Computed values

1. MgInAlO4 in R3m, no. 160, uniaxial ε_[0001] = +3%, ε⊥ = 0: r²SCAN energy relative to the unstrained cell 8.008 meV/atom, uniaxial stress, positive in tension 7.911 GPa
2. hexagonal Sb2Te in P-3m1, no. 164, +1.5% (10-10) biaxial strain, out-of-plane dimension fixed: HSE06+D3(BJ) energy relative to the unstrained cell 4.510 meV/atom, mean in-plane stress, positive in tension 1.576 GPa